Calculated properties

According to r²SCAN+rVV10, Tl3Np3TiS8 (#166) has a computed energy gap Eg in the insulating spin channel of 1.70 eV. According to r²SCAN+rVV10, Fr2CuO2 (#139) has a computed energy gap Eg in the insulating spin channel of 2.76 eV. According to r²SCAN+rVV10, Rb2CePu2S6 (#12) has a computed energy gap Eg in the insulating spin channel of 2.93 eV. According to r²SCAN+rVV10, VAt3 (#193) has a computed energy gap Eg in the insulating spin channel of 1.02 eV. At the r²SCAN+U+rVV10 level, TlSrFe2Cl8 (#12) shows a computed energy gap Eg in the insulating spin channel of 5.03 eV. At the r²SCAN+U+rVV10 level, SrAg2NiCl8 (#10) shows a computed energy gap Eg in the insulating spin channel of 2.51 eV. At the DFT-r2SCAN level, CaEuU2O8 (#166) shows a computed energy gap Eg in the insulating spin channel of 2.82 eV. At the r²SCAN+U level, Li4FeRhO6 (C2) shows a computed energy gap Eg in the insulating spin channel of 2.41 eV. According to r²SCAN+U, FeTiO4 (#119) has a computed energy gap Eg in the insulating spin channel of 1.68 eV. At the DFT-r2SCAN level, MgPt2O6 (#162) shows a computed energy gap Eg in the insulating spin channel of 2.33 eV. At the DFT-r2SCAN level, BaSr2PtO6 (#14) shows a computed energy gap Eg in the insulating spin channel of 3.29 eV. At the DFT-r2SCAN level, KPuN2 (#166) shows a computed energy gap Eg in the insulating spin channel of 2.59 eV. According to r²SCAN+rVV10, Y4SnBi2 (I-42d) has a computed energy gap Eg in the insulating spin channel of 0.25 eV. At the r²SCAN+rVV10 level, CsNaMnSe3 (#11) shows a computed energy gap Eg in the insulating spin channel of 1.53 eV. At the r²SCAN+U level, Sr3Ni2CmO8 (#38) shows a computed energy gap Eg in the insulating spin channel of 1.85 eV. According to r²SCAN+rVV10, Tl5AmS4 (#12) has a computed energy gap Eg in the insulating spin channel of 0.79 eV. According to r²SCAN+U, Na5W14O44 (#2) has a computed energy gap Eg in the insulating spin channel of 3.08 eV. At the DFT-r2SCAN level, Ba2Rh3O9 (#197) shows a computed energy gap Eg in the insulating spin channel of 2.26 eV. At the DFT-r2SCAN level, HfCr3Ge2 (#194) shows a computed energy gap Eg in the insulating spin channel of 0.26 eV. According to r²SCAN+U, CaLaFe2O6 (#11) has a computed energy gap Eg in the insulating spin channel of 0.98 eV. At the r²SCAN+rVV10 level, CsNaReS4 (#11) shows a computed energy gap Eg in the insulating spin channel of 1.62 eV. At the DFT-r2SCAN level, MnSc7Cl12 (#148) shows a computed energy gap Eg in the insulating spin channel of 0.63 eV. According to DFT-r2SCAN, K3Pd2O4 (#63) has a computed energy gap Eg in the insulating spin channel of 2.40 eV. According to r²SCAN+U, A-site-ordered perovskite SmCu3Mn4O12 (remark: 4f levels left out) has a computed energy gap Eg in the insulating spin channel of 2.45 eV.